Simulation summary

DFT-PBE gives substitutional S on the Se site (site 3 of 3) in a sheet of diarsenic triselenide (As2Se3) (sublattice concentration 1/18) an ionization potential (IP) of 5.21 eV. DFT (r2SCAN) gives a (10-10) slab of hexagonal magnesium monosulfide (MgS) [P63mc] (3.5 Å thick) an ionization potential (IP) of 4.90 eV. HSE06@PBE gives a free-standing 2D crystal of ordered GaTe0.5S0.5 (remark: doubtful) an ionization potential (IP) of 5.89 eV. rev-vdW-DF2 predicts that a sheet of PbBr2 [Cmce] (2 layers) has an ionization potential (IP) of 7.07 eV. rev-vdW-DF2 predicts that a free-standing 2D crystal of tetragonal plumbous oxide (2-layer stack) has an ionization potential (IP) of 4.52 eV. r2SCAN+rVV10 gives a sheet of WMoSeTe3 [P21/m] (2 layers) an ionization potential (IP) of 5.16 eV. DFT-PBEsol predicts that a (010) slab of alumotantite (aluminum orthotantalate) (5.6 Å thick) has an ionization potential (IP) of 7.56 eV. DFT-PBE predicts that the monoclinic TiSi2O6(001) surface [C2/c] (5.0 Å thick) has an ionization potential (IP) of 7.26 eV. DFT-PBE predicts that the (110) surface of BeTe [F-43m] (13.9 Å film) has an ionization potential (IP) of 5.20 eV. DFT-PBE predicts that a (0001) slab of rhombohedral nickelic oxide (Ni2O3) [R-3c] (4.4 Å thick) has an ionization potential (IP) of 5.39 eV. Experimentally, GaN (P63mc) has an ionisation energy of 7.5 eV (p-type; sum of electron affinity and band gap). WC gives the zinc-blende gallium mononitride(110) surface [F-43m] (11.3 Å thick) an ionization potential (IP) of 5.78 eV. DFT-PBE predicts that the (11-20) surface of GeSi2 [P3m1] (3.9 Å film, hydrogen-capped) has an ionization potential (IP) of 4.86 eV. rVV10 predicts that a neutral Ge vacancy defect in a sheet of GeSb2Se2Te2 (supercell of 28 atoms) (remark: doubtful) has an ionization potential (IP) of 5.82 eV. hybrid DFT (HSE06) gives the tetragonal ordered Sn0.5Ge0.5O2(100) surface [P-421m] (7.0 Å thick) an ionization potential (IP) of 9.19 eV. DFT-PBEsol gives a sheet of CoCrCl6 an ionization potential (IP) of 6.42 eV. PBE0@PBE gives a (11-20) slab of rhombohedral aluminum(III) oxide (Al2O3) [R-3] (7.2 Å thick) an ionization potential (IP) of 8.99 eV.